Computed values

BaZnO2(100) (Pna21), 12.6 Å film by HSE06 → ionization potential 3.66 eV
HgZn2S3(11-20) (R3m), 7.8 Å film by HSEsol → ionization potential 6.63 eV
Li3CuCl4(11-20) (R3m), 3.8 Å film by HISS → ionization potential 7.67 eV
YMoN3(010) (P21/m), 5.4 Å film by HSE06 → ionization potential 4.70 eV
L-Mg2NF(110), 5.9 Å film by PBEsol → ionization potential 3.91 eV
ZrTiO4(100) (P-421m), 11.8 Å film by LDA → ionization potential 7.67 eV
Pb2CdTe3 (P-3m1), (10-10) surface, 11.6 Å film by optB88-vdW → ionization potential 4.83 eV
Sc2Bi2Sb2Te9, freestanding sheet by HSEsol → ionization potential 5.56 eV